Computed values

| Crystal | Space group | Case | Method | Remark | Result | lab value |
|---|---|---|---|---|---|---|
| K2O3Sn | Pnma, no. 62 | - | hybrid DFT (HSE06) | - | calculated band gap Eg 3.9 eV | - |
| F6SbTe2 | P-1, no. 2 | - | DFT (r2SCAN) | - | ε∞ (r2SCAN) 3.53 | - |
| CaGe2Li4Mg2N6 | P-1, no. 2 | - | DFT (r2SCAN) | - | ΔEf -0.7 eV atom⁻¹ | - |
| α-PbO2-type GeO2 | Pbcn | - | hybrid DFT (HSE06) | - | calculated band gap Eg 4.1 eV | GeO2 (rutile, P42/mnm): band gap = 4.68 eV |
| BF6Ni | C2/m, no. 12 | - | r²SCAN+rVV10 | the magnetic order is undecided | maximum local moment m_max 0.96 μ_B; spontaneous magnetization 0.13 T; min(E_non-FM) − EFM 0.0 meV per magnetic atom | - |
| NaNbTe2 | P21/m | - | hybrid DFT (HSE06) | - | calculated band gap Eg 0.0 eV | - |
| Mg3Pt | P63cm, no. 185 | - | DFT (r2SCAN) | - | mass density 5.92 g/cc; E_compound − E_competing phases -33 meV per atom; cohesive energy 3.32 eV atom⁻¹; electronic density of states at the Fermi level N(EF) 0.46 per eV per atom | - |
| HfTi3O8 | P-4m2 | - | r²SCAN+U | - | bulk modulus B 193 GPa | - |
| Ti4Pt2CN2 | P-3m1 | (0001) surface | DFT (r2SCAN) | - | specific surface energy 1.2 J/m^2 | - |
| NaNb3Ru8Sn5Sr2 | P4/mmm, no. 123 | - | r²SCAN+rVV10 | - | bulk modulus B 66 GPa | - |
| Al4Fe3Ni | Pmma, no. 51 | - | DFT (r2SCAN) | - | mass density 5.67 g/cc; E_compound − E_competing phases 39 meV per atom; cohesive energy 4.45 eV atom⁻¹; electronic density of states at the Fermi level N(EF) 0.27 per eV per atom | - |
| F4O4SSr3 | Pmma, no. 51 | - | hybrid DFT (HSE06) | - | calculated band gap Eg 7.0 eV | - |